Crystal & Symmetry & Functional & Static index of refraction (electronic only) & ε∞ & RI at 589 nm & Δn (long-wavelength limit) & Birefringence Δn at 589 nm & Lowest photon energy with direct absorption coefficient α_dir ≥ 1 μm⁻¹ [eV] \\
\hline
Cs2ScTe4Y & #10 & r2SCAN shifted to the HSE06 gap+SOC & 2.55 & 6.52 & 3.08 & 0.149 & 0.477 & 2.09 \\